Simulation summary

Ti3Nb (space group I4/mmm), (100) surface, 7.8 Å film / PBEsol / DOS near EF (about ±0.2 eV) 1.861 states/eV per atom
(0 1 0) α-SnS surface, 8.0-Å-thick slab / PBE / ionization potential 5.06 eV [observed: SnS (Pnma): ionisation energy 4.71 eV (single crystal, 300 K, XPS)]
GdN, (001) film, about 10 Å thick, with Ti for the outermost Gd / PBE / ⟨dNN⟩ 2.062 angstrom / vertical distance between the top and bottom atoms 6.939 angstrom / distance from a substituted site to the nearest host atom in the film 1.895 angstrom
CuZnO2 (space group P3m1), neutral Cu vacancy, 36-atom cell, from the pure elements / PBEsol (remark: doubtful: it includes the strain energy of another functional's geometry) / formation enthalpy 1.86 eV
ordered Sn0.5Ge0.5S0.5Te0.5 (space group R3m) / PET-OMAD-S (machine-learned potential) / formation energy -0.26 eV per atom
Pt-Hg compound Pt3Hg (space group Pm-3m) / WC / DOS near EF (about ±0.4 eV) 0.893 states/eV per atom
AlB2P3 (space group Cmc2_1) / LDA / computed lowest direct band-gap energy E_dir 1.149 eV
lithium iridium rhenium oxide (Li2IrReO6) (space group R-3), Zn_{Li} center, 25% Zn doping / PBE / cell length a 5.169 angstrom / c-axis length 13.41 angstrom / mean distance between the dopant and its 3 nearest neighbours 1.933 angstrom / lattice volume change on a per-atom basis 1.981 %
ordered Sc0.75Al0.25N (space group R-3m), V_{Sc}^{×} center (site 1 of 2), 32-atom supercell, elemental reference states / PET-OMat-S (machine-learned potential) / formation enthalpy 9.30 eV
ruthenium nickel silicide (RuNiSi) (space group P-62m) / PBEsol / atomic volume 12.0 Å3/atom
ordered TiTa0.5Nb0.5C2 (space group R3m) / PBEsol / DOS near EF (about ±0.4 eV) 0.296 states/eV per atom
strontium scandium hafnium germanide (SrSc2HfGe2) (space group I4mm) / PBE / DOS near EF (about ±0.2 eV) 1.218 states/eV per atom
NiPdGeSi (space group Pm), Ge_{Pd}^{×} center (site 1 of 2), supercell size: 32 atoms / r²SCAN / DOS near EF (about ±0.4 eV) 0.309 states/eV per atom
Sr-In-Ga-Pb compound Sr2In2GaPb (space group P3m1) / PBE (remark: doubtful) / c-axis length 9.402 angstrom
Ag-Au compound AgAu2 (space group Immm), Ga_{Au} center, 10% Ga doping / PBEsol / DOS near EF (about ±0.4 eV) 0.274 states/eV per atom
PbSnSTe (space group R3m), (11-20) surface, 8.6 Å film / PW91 / computed lowest direct band-gap energy E_dir 0.955 eV